Bi2InTe4Cl (C2/m) by DFT-PBEsol → calculated bandgap energy 0.55 eV
tetragonal Y4Co2Pt2BC (I4/mmm) by DFT-HSE06 → calculated bandgap energy 0.00 eV